Simulation summary

According to r2SCAN+rVV10, the reaction SiH2(NEt2)2 → C8H21N2Si* + H* (by C-H scission; SiH2(NEt2)2 = bis(diethylamino)silane) at a full inhibitor layer of butanethiol (bound by BuSH → C4H9S* + ½ H2; 5.7 per nm²), less one molecule per cell, on bare Ru(0001) (1.57 nm² cell) (remark: an unconfirmed saddle) has a d(C–H) of the reacting pair at the TS of 1.59 Å, a d(H–Ru) of the reacting pair at the TS of 1.71 Å and a d(C–Ru) of the reacting pair at the TS of 2.31 Å.

At the r2SCAN+rVV10 level, the reaction Ru(tmm)(CO)3 → C7H5O3Ru* + H* (by C-H scission; Ru(tmm)(CO)3 = tricarbonyl(trimethylenemethane)ruthenium) at a full inhibitor layer of butanethiol (bound by BuSH → C4H9S* + ½ H2; 6.1 per nm²), less one molecule per cell, on W (110), bare (lateral cell area: 1.48 nm²) (remark: the reference layer relaxed to a lower form) shows a d(C–H) of the reacting pair at the TS of 1.35 Å, a d(H–W) of the reacting pair at the TS of 2.75 Å and a d(C–W) of the reacting pair at the TS of 2.17 Å.